Simulation summary

## TiSnGe4Si2O16 (Pmm2)
DFT-LDA results
average electron effective mass: 1.21 m0